| Formula | Symmetry | Theory | Remark | ΔH_mix relative to NpAs (Pm-3m) and NpP (Pm-3m) [meV atom⁻¹] |
|---|---|---|---|---|
| ordered NpAs0.25P0.75 | Im-3m | MACE-MPA-0 (machine-learned potential) | doubtful: the cell and its end members may not have kept one structure | 13.06 |
| Np2AsP | P4/mmm | OFR2 | doubtful: it includes the strain energy of another functional's geometry | 13.85 |